Calculated properties

| Compound | Symmetry | System | Theory | Result |
|---|---|---|---|---|
| YbPtAs | P-62m | at 6 GPa | r²SCAN | crystallographic density D_x 13.79 g/cm^3; mean NN distance 2.654 Å; Pt-site bond length averaged over the 12 nearest neighbours 2.916 Å |
| ordered Cd0.25Hg0.75S0.75Se0.25 | R3m, No. 160 | - | HSE | computed band-gap energy 0.00 eV |